Crystal & Space group & System & Method & Shortest O-Nb distance [Å] & Distance of O from the nearest ideal N site (a vacated one) [Å] \\
\hline
Nb4N3 & I4/mmm & O trapped at a vacancy of N, the lowest of the inequivalent N sites, O next to 6 Nb & r²SCAN & 2.23 & 0.00 \\